Computed values

- tetragonal TiCuGa2 [P4/mmm]: r2SCAN+D3(BJ)-ATM volume 14.1 Å³/atom
- cubic Y4As3N [Pm-3m]: PET-OMat-S (machine-learned potential) bulk modulus 78 GPa
- trigonal RbCu3SSe [P3m1]: r2SCAN volume 26.1 Å³/atom
- hexagonal RbY2CsS4 [P-6m2]: PBEsol volume 27.1 Å³/atom